We ran r2SCAN on Al11RuSr (C2/m, No. 12) (remark: metallic, and in good metals electrons carry most of the heat) and found that its B/G ratio is 1.77, its longitudinal wave velocity is 6.56 km s⁻¹, its vt is 3.72 km s⁻¹, its vm is 4.14 km s⁻¹, its Debye temperature θD is 477 K and its minimum lattice thermal conductivity κ_min is 1.2 W/mK.
When Fe7C3 (P63mc) is calculated with r2SCAN (remark: metallic, and in good metals electrons carry most of the heat), the B/G ratio is 2.51, the longitudinal wave velocity is 6.95 km s⁻¹, the vt is 3.55 km s⁻¹, the vm is 3.97 km s⁻¹, the Debye temperature θD is 566 K and the minimum lattice thermal conductivity κ_min is 1.8 W/mK.
We ran r2SCAN on Bi2WTi4 (I4/mcm, No. 140) (remark: metallic, and in good metals electrons carry most of the heat) and found that its B/G ratio is 1.64, its longitudinal wave velocity is 3.95 km s⁻¹, its vt is 2.29 km s⁻¹, its vm is 2.54 km s⁻¹, its Debye temperature θD is 274 K and its minimum lattice thermal conductivity κ_min is 0.62 W/mK.
When LaMg4In15 (P4/mmm) is calculated with r2SCAN (remark: metallic, and in good metals electrons carry most of the heat), the B/G ratio is 4.17, the longitudinal wave velocity is 3.08 km s⁻¹, the vt is 1.31 km s⁻¹, the vm is 1.48 km s⁻¹, the Debye temperature θD is 151 K and the minimum lattice thermal conductivity κ_min is 0.37 W/mK.
When Cr4GeTe8 (F-43m) is calculated with r2SCAN+rVV10 (remark: metallic, and in good metals electrons carry most of the heat), the B/G ratio is 2.52, the longitudinal wave velocity is 3.24 km s⁻¹, the vt is 1.65 km s⁻¹, the vm is 1.85 km s⁻¹, the Debye temperature θD is 182 K and the minimum lattice thermal conductivity κ_min is 0.40 W/mK.
When V3As2O9 (P4bm, No. 100) is calculated with r2SCAN+U+rVV10, the B/G ratio is 1.56, the longitudinal wave velocity is 4.96 km s⁻¹, the vt is 2.92 km s⁻¹, the vm is 3.24 km s⁻¹, the Debye temperature θD is 418 K and the minimum lattice thermal conductivity κ_min is 1.1 W/mK.
When CuSmCaO3Cl (P4/nmm, No. 129) is calculated with r2SCAN, the B/G ratio is 1.68, the longitudinal wave velocity is 5.19 km s⁻¹, the vt is 2.99 km s⁻¹, the vm is 3.32 km s⁻¹, the Debye temperature θD is 405 K and the minimum lattice thermal conductivity κ_min is 1.0 W/mK.
We ran r2SCAN on Ga2InAg8 (C2/m, No. 12) (remark: metallic, and in good metals electrons carry most of the heat) and found that its B/G ratio is 4.26, its longitudinal wave velocity is 3.58 km s⁻¹, its vt is 1.51 km s⁻¹, its vm is 1.71 km s⁻¹, its Debye temperature θD is 197 K and its minimum lattice thermal conductivity κ_min is 0.55 W/mK.
When Ta3Ti3N (Fd-3m, No. 227) is calculated with r2SCAN (remark: metallic, and in good metals electrons carry most of the heat), the B/G ratio is 3.31, the longitudinal wave velocity is 4.76 km s⁻¹, the vt is 2.21 km s⁻¹, the vm is 2.49 km s⁻¹, the Debye temperature θD is 296 K and the minimum lattice thermal conductivity κ_min is 0.82 W/mK.
When Sn4PtPdLa2 (Pm, No. 6) is calculated with r2SCAN (remark: metallic, and in good metals electrons carry most of the heat), the B/G ratio is 2.58, the longitudinal wave velocity is 3.83 km s⁻¹, the vt is 1.94 km s⁻¹, the vm is 2.17 km s⁻¹, the Debye temperature θD is 220 K and the minimum lattice thermal conductivity κ_min is 0.50 W/mK.
We ran r2SCAN on CrY6Ge2S14 (P1, No. 1) and found that its B/G ratio is 2.22, its longitudinal wave velocity is 5.06 km s⁻¹, its vt is 2.69 km s⁻¹, its vm is 3.00 km s⁻¹, its Debye temperature θD is 323 K and its minimum lattice thermal conductivity κ_min is 0.76 W/mK.
When ZnHgTe2 (Pmn21, No. 31) is calculated with r2SCAN+rVV10, the B/G ratio is 2.65, the longitudinal wave velocity is 3.18 km s⁻¹, the vt is 1.59 km s⁻¹, the vm is 1.79 km s⁻¹, the Debye temperature θD is 169 K and the minimum lattice thermal conductivity κ_min is 0.36 W/mK.
When Ga2GeV12S24 (Imm2, No. 44) is calculated with r2SCAN, the B/G ratio is 1.48, the longitudinal wave velocity is 5.97 km s⁻¹, the vt is 3.56 km s⁻¹, the vm is 3.94 km s⁻¹, the Debye temperature θD is 450 K and the minimum lattice thermal conductivity κ_min is 1.1 W/mK.
When La5Si3O13 (P63/m, No. 176) is calculated with r2SCAN, the B/G ratio is 2.63, the longitudinal wave velocity is 5.89 km s⁻¹, the vt is 2.96 km s⁻¹, the vm is 3.32 km s⁻¹, the Debye temperature θD is 408 K and the minimum lattice thermal conductivity κ_min is 1.1 W/mK.
We ran r2SCAN on ZnRh4La2Si3 (P-4m2, No. 115) (remark: metallic, and in good metals electrons carry most of the heat) and found that its B/G ratio is 3.54, its longitudinal wave velocity is 5.06 km s⁻¹, its vt is 2.29 km s⁻¹, its vm is 2.58 km s⁻¹, its Debye temperature θD is 295 K and its minimum lattice thermal conductivity κ_min is 0.79 W/mK.
When Pd6LaCa5 (Cmmm, No. 65) is calculated with r2SCAN (remark: metallic, and in good metals electrons carry most of the heat), the B/G ratio is 2.50, the longitudinal wave velocity is 3.93 km s⁻¹, the vt is 2.01 km s⁻¹, the vm is 2.25 km s⁻¹, the Debye temperature θD is 238 K and the minimum lattice thermal conductivity κ_min is 0.56 W/mK.
When Zn7Ca2F18 (P-1, No. 2) is calculated with r2SCAN, the B/G ratio is 2.55, the longitudinal wave velocity is 4.72 km s⁻¹, the vt is 2.39 km s⁻¹, the vm is 2.68 km s⁻¹, the Debye temperature θD is 349 K and the minimum lattice thermal conductivity κ_min is 1.0 W/mK.
When CuZr8 (I4/mmm, No. 139) is calculated with r2SCAN (remark: metallic, and in good metals electrons carry most of the heat), the B/G ratio is 4.45, the longitudinal wave velocity is 4.21 km s⁻¹, the vt is 1.75 km s⁻¹, the vm is 1.98 km s⁻¹, the Debye temperature θD is 211 K and the minimum lattice thermal conductivity κ_min is 0.55 W/mK.
When Al8Sc3Y (R3m, No. 160) is calculated with r2SCAN (remark: metallic, and in good metals electrons carry most of the heat), the B/G ratio is 1.23, the longitudinal wave velocity is 7.66 km s⁻¹, the vt is 4.78 km s⁻¹, the vm is 5.27 km s⁻¹, the Debye temperature θD is 593 K and the minimum lattice thermal conductivity κ_min is 1.4 W/mK.
We ran r2SCAN+U on NiMgP2O7 (P-1, No. 2) and found that its B/G ratio is 1.49, its longitudinal wave velocity is 5.91 km s⁻¹, its vt is 3.51 km s⁻¹, its vm is 3.89 km s⁻¹, its Debye temperature θD is 522 K and its minimum lattice thermal conductivity κ_min is 1.5 W/mK.
When CuPt2Ca2 (Immm, No. 71) is calculated with r2SCAN (remark: metallic, and in good metals electrons carry most of the heat), the B/G ratio is 2.45, the longitudinal wave velocity is 4.04 km s⁻¹, the vt is 2.08 km s⁻¹, the vm is 2.33 km s⁻¹, the Debye temperature θD is 254 K and the minimum lattice thermal conductivity κ_min is 0.61 W/mK.
We ran r2SCAN on Zn5Ag2Ir (I4/mmm, No. 139) (remark: metallic, and in good metals electrons carry most of the heat) and found that its B/G ratio is 2.73, its longitudinal wave velocity is 4.30 km s⁻¹, its vt is 2.13 km s⁻¹, its vm is 2.40 km s⁻¹, its Debye temperature θD is 292 K and its minimum lattice thermal conductivity κ_min is 0.80 W/mK.
We ran r2SCAN+rVV10 on PdSr3 (Cmcm, No. 63) (remark: metallic, and in good metals electrons carry most of the heat) and found that its B/G ratio is 1.86, its longitudinal wave velocity is 2.93 km s⁻¹, its vt is 1.64 km s⁻¹, its vm is 1.82 km s⁻¹, its Debye temperature θD is 160 K and its minimum lattice thermal conductivity κ_min is 0.30 W/mK.
We ran r2SCAN on Zn2Rh4FeSi (P4/mmm, No. 123) (remark: metallic, and in good metals electrons carry most of the heat) and found that its B/G ratio is 2.20, its longitudinal wave velocity is 5.96 km s⁻¹, its vt is 3.17 km s⁻¹, its vm is 3.55 km s⁻¹, its Debye temperature θD is 449 K and its minimum lattice thermal conductivity κ_min is 1.2 W/mK.
We ran r2SCAN on Ta6S (P-1, No. 2) (remark: metallic, and in good metals electrons carry most of the heat) and found that its B/G ratio is 2.58, its longitudinal wave velocity is 4.54 km s⁻¹, its vt is 2.30 km s⁻¹, its vm is 2.57 km s⁻¹, its Debye temperature θD is 295 K and its minimum lattice thermal conductivity κ_min is 0.75 W/mK.
We ran r2SCAN on Pd4HfCa3 (P4/mmm, No. 123) (remark: metallic, and in good metals electrons carry most of the heat) and found that its B/G ratio is 2.52, its longitudinal wave velocity is 3.97 km s⁻¹, its vt is 2.02 km s⁻¹, its vm is 2.26 km s⁻¹, its Debye temperature θD is 245 K and its minimum lattice thermal conductivity κ_min is 0.59 W/mK.
We ran r2SCAN+rVV10 on CuC2NH2Br (P-1, No. 2) and found that its B/G ratio is 2.89, its longitudinal wave velocity is 2.96 km s⁻¹, its vt is 1.44 km s⁻¹, its vm is 1.62 km s⁻¹, its Debye temperature θD is 203 K and its minimum lattice thermal conductivity κ_min is 0.58 W/mK.
When Al2CuAgO4 (P-6m2, No. 187) is calculated with r2SCAN, the B/G ratio is 2.53, the longitudinal wave velocity is 6.94 km s⁻¹, the vt is 3.53 km s⁻¹, the vm is 3.96 km s⁻¹, the Debye temperature θD is 539 K and the minimum lattice thermal conductivity κ_min is 1.6 W/mK.
We ran r2SCAN+U on Mg6CrVO8 (P4/mmm) and found that its B/G ratio is 1.51, its longitudinal wave velocity is 8.90 km s⁻¹, its vt is 5.27 km s⁻¹, its vm is 5.84 km s⁻¹, its Debye temperature θD is 818 K and its minimum lattice thermal conductivity κ_min is 2.4 W/mK.
When Sc4SnGeN (Cmcm) is calculated with r2SCAN (remark: metallic, and in good metals electrons carry most of the heat), the B/G ratio is 1.77, the longitudinal wave velocity is 5.97 km s⁻¹, the vt is 3.39 km s⁻¹, the vm is 3.76 km s⁻¹, the Debye temperature θD is 417 K and the minimum lattice thermal conductivity κ_min is 0.98 W/mK.
We ran r2SCAN on Co3Ti2Mg (P4/mmm, No. 123) (remark: metallic, and in good metals electrons carry most of the heat) and found that its B/G ratio is 1.36, its longitudinal wave velocity is 6.03 km s⁻¹, its vt is 3.67 km s⁻¹, its vm is 4.06 km s⁻¹, its Debye temperature θD is 508 K and its minimum lattice thermal conductivity κ_min is 1.3 W/mK.
We ran r2SCAN on WVHf (Imma, No. 74) (remark: metallic, and in good metals electrons carry most of the heat) and found that its B/G ratio is 3.56, its longitudinal wave velocity is 4.47 km s⁻¹, its vt is 2.02 km s⁻¹, its vm is 2.28 km s⁻¹, its Debye temperature θD is 264 K and its minimum lattice thermal conductivity κ_min is 0.71 W/mK.